Computed values

- Nb3Rh [Pm-3n], +1.5% biaxial strain in the (001) plane, other dimensions held: r2SCAN (remark: without LO-TO splitting) ω_max(Γ) 296 cm^-1